First-principles data

[MACE-MPA-0 (machine-learned potential)] SiO2 [P6222]: energy per atom referenced to the P43212 structure = 12.19 meV/atom